Simulation summary

Compound, Space group, Case, Functional, Remark, Result
hexagonal Cd1 Ge2 Re3, P6/mmm, -, PBEsol, -, calculated band gap 0.00 eV
HfTiBr5I, Cm, -, rVV10, doubtful: the cell and its end members may not have kept one structure, energy of mixing from Ti2Br5I and Hf2Br5I in the Amm2 structure -29.13 meV/atom
TiAl8, I4/mmm, -, r2SCAN, -, volume 15.9 Å³/atom
tetragonal Co1 Ni2 Zn1(100) surface, I4/mmm, film 3.5 angstroms in thickness, HSE06, "doubtful: the cells may be in different spin or electronic states, so their differences needn't come from the stated change", work function 4.27 eV